Within HSE06, monoclinic Cu2CdSiSeS3 (#8) (temperature: 300) is found to have a c-axis κl at room temperature obtained by solving the BTE at the HSE06 level of 3.53 W/m·K.

Within HSE06, tetragonal Ga2SnTe (#122) (temperature: 300) is found to have a c-axis κl at room temperature obtained by solving the BTE at the HSE06 level of 7.68 W/m·K.

Within HSE06, zircon-type TiSiO4 (temperature: 300) is found to have a c-axis κl at room temperature obtained by solving the BTE at the HSE06 level of 6.95 W/m·K.

monoclinic ZnBeSi2N4 (#7) (temperature: 300, grain: 20) was studied in HSE06, where its c-axis κl at room temperature obtained by solving the BTE at the HSE06 level equals 33.17 W/m·K.